Calculated properties

At the SCAN+rVV10 level, WO3 [R-3c] shows a calculated band gap of 1.31 eV. As measured, WO3 (P21/c) has a band gap of 2.6 eV (n-type).
According to mBEEF, B2 YbIn (remark: 4f levels left out) has a calculated band gap of 0.00 eV.
According to GW (G0W0@r2SCAN), KTlCdSiS$_4$ [I222, orthorhombic] has a calculated band gap of 4.26 eV.
According to hybrid DFT (HSE06), the (100) Hf$_2$Ti$_2$BiSb surface [I4mm, tetragonal] (7.9 Å thick layer) has a calculated band gap of 0.00 eV.
At the HSE12s+SOC level, the (001) LaRhSi$_2$ surface [Cmcm, orthorhombic] (8.4 Å thick layer) shows a calculated band gap of 0.00 eV. Measurements on bulk LaRhSi2 (oC16 (CeNiSi2 type), Cmcm) find a band gap of 0 eV (a metal, no gap).
At the DFT-PBEsol level, Rh$_2$NiAl$_4$ [R$\bar{3}$m, rhombohedral] shows a calculated band gap of 0.00 eV.
According to N12, Y$_5$AuCu$_4$ [P4/mmm, tetragonal] has a calculated band gap of 0.00 eV.
According to r2SCAN+SOC, HfTi$_3$P$_2$ [I4mm, tetragonal] has a calculated band gap of 0.00 eV.
At the DD-r2SCANH level, RaPtBr$_6$ [R$\bar{3}$m, rhombohedral] shows a calculated band gap of 2.45 eV.
According to HSEsol, the (110) Ni$_7$Cu$_3$ surface [C2/m, monoclinic] (10.1 Å thick layer) has a calculated band gap of 0.00 eV.
At the HISS level, Sc$_2$Ag$_3$ [I4/mmm, tetragonal] shows a calculated band gap of 0.00 eV.
At the hybrid DFT (HSE06) level, Ba$_4$Ca$_2$SnGeTe$_8$ [C2/m, monoclinic] shows a calculated band gap of 2.04 eV.